DFT results

Task: estimate the rev-vdW-DF2 result for ZrNbI6 (zirconium niobium iodide) [P-31m] (remark: doubtful: a missing or small moment may come from starting with too little spin, or none).
Answer: N(E) within ~0.2 eV of E_F 0.908 states/eV per atom

Q: What does HSE give for intermetallic SrPdCu4 [P-6m2] (biaxially strained by +1.5% in the (0001) plane)?
A: The N(E) within ~0.2 eV of E_F is 0.212 states/eV per atom.

Task: estimate the GGA-PBEsol result for Ti2ZnN [R-3m] (+0.8% uniaxial strain along [1-100]).
Answer: N(E) within ~0.2 eV of E_F 0.687 states/eV per atom, Fermi-surface average of v_F 2.809 10⁵ m/s, strain-induced change in total energy 0.508 meV atom⁻¹ and uniaxial stress (tension positive) 1.730 GPa

Q: What does mTASK give for CdSnS (cadmium tin sulfide) [P3m1] (biaxially strained by +1.2% in the (0001) plane)?
A: The N(E) within ~0.2 eV of E_F is 0.275 states/eV per atom and the Fermi-surface average of v_F is 7.424 10⁵ m/s.

Q: What does PBEsol+SOC give for intermetallic CoNi2Zn [P4/mmm]?
A: The N(E) within ~0.2 eV of E_F is 0.893 states/eV per atom, the maximum local spin moment is 1.681 μ_B and the largest magnitude of the atomic orbital moment μ_L is 0.081 μ_B.

Q: What does optB88-vdW give for SnSeTe [P3m1] (with the lattice vectors of PtSeTe)?
A: The N(E) within ~0.2 eV of E_F is 0.419 states/eV per atom and the Fermi-surface average of v_F is 8.546 10⁵ m/s.

Q: What does GGA-PBEsol give for intermetallic MoCo4Al5 [P4/mmm] (biaxially strained by -3% in the (100) plane) (remark: doubtful: the average over energy may be far from the value at the Fermi level itself, and can even change the other way)?
A: The N(E) within ~0.2 eV of E_F is 0.595 states/eV per atom.

Task: estimate the r²SCAN result for intermetallic Ta3Mo4 [R3m].
Answer: N(E) within ~0.2 eV of E_F 0.502 states/eV per atom and total-energy difference E − E_I4/mmm 57.39 meV atom⁻¹